DFT results

According to r2SCAN+rVV10, melt-quenched amorphous Ga13Se87 (remark: a learned potential made the glass; its conductivities tend to be high) has a minimum thermal conductivity at 300 K (Cahill-Pohl model) of 0.27 W/(m·K), a high-temperature k_min from the Cahill model of 0.27 W/(m·K), a longitudinal sound velocity vl of 2.20 km/s and a vT of 1.20 km/s. According to r2SCAN+rVV10, melt-quenched amorphous 74In2O3-26Ga2O3 (mol%) (remark: a learned potential made the glass; this method failed its lab check; its conductivities tend to be low) has an Allen-Feldman thermal conductivity at 300 K of 0.794 W/(m·K) and a thermal diffusivity at 300 K of 0.320 mm²/s. According to r2SCAN+rVV10, melt-quenched amorphous Si0.73Al0.27O0.541N0.883 (remark: a learned potential made the glass) has a mean Born charge of Al of 2.80 e, a mean Born charge of N of -2.30 e, a mean Born charge of O of -1.95 e and a mean Born charge of Si of 3.20 e. According to r2SCAN+rVV10, amorphous Al60Ti40 oxide (remark: a learned potential made the glass) has a mass density ρm of 3.542 g cm⁻³, a Young's modulus of elasticity of 145.247 GPa, an avg. CN of cations of 5.027, an average distance between bonded atoms of 1.876 Å and an energy of formation of -3.248 eV per atom. According to r2SCAN+rVV10, melt-quenched amorphous Ge5Se95 (remark: a learned potential made the glass; this method failed its lab check; its conductivities tend to be low) has an Allen-Feldman thermal conductivity at 300 K of 0.132 W/(m·K) and a thermal diffusivity at 300 K of 0.104 mm²/s. According to a learned potential, amorphous Ge24Ga13S37.8Te25.2 has a ρ_mass of 4.128 g cm⁻³, a number density of 35.124 atoms/nm³ and a ⟨r⟩ of 2.863. At the r2SCAN with HSE06's shift level, melt-quenched amorphous 47.9ZrO2-22.7Al2O3-29.4HfO2 (mol%) (remark: a learned potential made the glass) shows a theoretical Tauc-plot optical bandgap of 5.394 eV and a refractive index (633 nm) of 2.011. At the r2SCAN+rVV10 level, amorphous Si59Al24Ba17 oxide (remark: a learned potential made the glass) shows a minimum thermal conductivity at 300 K (Cahill-Pohl model) of 0.93 W/(m·K), a high-temperature k_min from the Cahill model of 1.0 W/(m·K), a longitudinal sound velocity vl of 5.15 km/s and a vT of 2.99 km/s. According to hybrid DFT (HSE06), amorphous Ta45Si41Mg14 oxynitride with 33% N (remark: a learned potential made the glass) has a theoretical electronic gap counting tail states of 3.338 eV. At the r2SCAN+rVV10 level, amorphous Si72Y21Al7 oxynitride with 50% N (remark: a learned potential made the glass) shows a harmonic lattice specific heat CV at 500 K of 0.790 kJ/(kg K) and a harmonic lattice specific heat CV at 600 K of 0.839 kJ/(kg K). At the r2SCAN+rVV10 level, melt-quenched amorphous 86.5SiO2-9.4ZrO2-4.2Al2O3 (mol%) (remark: a learned potential made the glass; the cells have voids) shows a minimum thermal conductivity at 300 K (Cahill-Pohl model) of 0.97 W/(m·K), a high-temperature k_min from the Cahill model of 1.1 W/(m·K), a longitudinal sound velocity vl of 5.40 km/s and a vT of 3.34 km/s. At the DFT (r2SCAN) level, amorphous Nb57Pb22Ba21 oxide (remark: a learned potential made the glass) shows a DC dielectric constant of 17.950. At the a learned potential level, amorphous As43Si9Te48 shows a ρ_mass of 5.012 g cm⁻³, a number density of 31.442 atoms/nm³ and a ⟨r⟩ of 2.692. According to r2SCAN+rVV10, melt-quenched amorphous 45.7Nb2O5-42.5TiO2-11.8Ga2O3 (mol%) (remark: a learned potential made the glass; this method failed its lab check; its conductivities tend to be low) has an AF thermal conductivity at 100 K of 0.416 W/(m·K), an AF thermal conductivity at 150 K of 0.578 W/(m·K), an AF thermal conductivity at 200 K of 0.695 W/(m·K), an AF thermal conductivity at 250 K of 0.779 W/(m·K), an AF thermal conductivity at 400 K of 0.923 W/(m·K) and an AF thermal conductivity at 500 K of 0.971 W/(m·K). According to r2SCAN+rVV10, melt-quenched amorphous Si0.66B0.34O0.563N0.845 (remark: a learned potential made the glass) has a longitudinal sound velocity vl of 8.28 km/s and a vT of 4.83 km/s. At the r2SCAN+rVV10 level, amorphous Ag25Sb14Ge9Te52 (remark: a learned potential made the glass) shows a dens. of 6.56 g cm⁻³.